First-principles data

Compound	Space group	Case	Method	Remark	Result
monoclinic zirconium(IV) oxide	P2_1/c, No. 14	complex formed by a Ge substitutional on Zr and a La substitutional on Zr, charge -1, atom: Ge with 6 O at 1.83 to 2.04 Å, part of the defect	r²SCAN	-	ground-state q_Bader(Ge) 2.49 e
α-cristobalite SiO2(101) slab with single (Q3) silanols at a coverage of 4.9 nm⁻²	-	Ge atom (in C10H28GeO2SbSi2; bonded to 2 O and Sb, and to O of the surface) of the adsorbed product of the step O-Ge(OEt)3* + Sb(SiMe3)3 → O-Ge(OEt)2(Sb(SiMe3)2)* + SiMe3(OEt) (earlier: Ge(OEt)4 binds at O-H and loses OEt as EtOH), at a coverage of 0.61/nm²	r2SCAN on r2SCAN+rVV10 geometries	the product may have lower forms; less sure, as electrons probably drifted into a level that the hole pulls down	final-state Bader charge of Ge, including the core-hole charge 1.85 e; ΔN_Bader of the adsorbate (core-hole state minus ground state, overestimates charge transfer) 0.17
Ge on Ti's site in amorphous Ru50Ti50	-	mean over sites	r²SCAN	a learned potential made the glass	Bader charge on the Ge atom -0.28 e; V_Bader(Ge) 15.3 Å³; Ge magnetic moment 0 μ_B; distance from Ge to its nearest neighbor 2.54 angstrom
excess Ge atom in non-crystalline Ta3N5	-	q = +2, ensemble mean over amorphous models, lowest-energy site in each	r²SCAN	a learned potential made the glass; charge or spin leaves the guest in some cells	Bader charge on the Ge atom 1.67 e; total magnetic moment 0.0 μ_B